Computed values

PBE predicts that MgZnSe2 (P3m1) (+2.25% uniaxial strain along [11-20]) has a hole eff. mass (directional harmonic avg.) of 0.348 m_e, a strain energy of 2.045 meV/atom and an axial stress under uniaxial loading (tensile positive) of 1.173 GPa.

PBE+D3(BJ) predicts that S5 Se3 W4 (No. 6) has a hole eff. mass (directional harmonic avg.) of 0.719 m_e.

GLLB-SC gives Ge1 Si3 (No. 156) (biaxial ε∥ = -1.2%, (0001) plane) a hole eff. mass (directional harmonic avg.) of 0.233 m_e.

PBE gives Ba2BiTaO6 (Amm2) (remark: doubtful) a hole eff. mass (directional harmonic avg.) of 0.251 m_e.

r²SCAN predicts that a sheet of AlSe (+0.75% uniaxial strain along a shortest lattice vector) has a hole eff. mass (directional harmonic avg.) of 0.734 m_e, a strain energy of 0.363 meV/atom and a uniaxial stress (tension positive) of 0.348 N/m.

PBEsol gives Ge1 N4 Si1 Sn1 (No. 8) (biaxial ε∥ = -1%, (001) plane) a hole eff. mass (directional harmonic avg.) of 0.646 m_e, a strain energy of 3.834 meV/atom and a mean biaxial stress (tension positive) of -5.738 GPa.

optB88-vdW gives Al4 S2 Se1 Te1 (No. 156) a hole eff. mass (directional harmonic avg.) of 0.319 m_e.

PBEsol predicts that Al1 B1 N2 (No. 8) (remark: doubtful) has a hole eff. mass (directional harmonic avg.) of 0.946 m_e.